## monoclinic NiFeS$_{4}$ [P2$_{1}$/c], element: S
r²SCAN, with a core hole results
average S 2p3/2 binding energy (core-hole method): 162.76 eV
range of S 2p3/2 core-level binding energies across sites: 0.07 eV